* TlCuRhCl₆ (space group C2): r²SCAN+U+rVV10 mean Cu spin moment together with the spin it induces in its surroundings 1 Bohr magnetons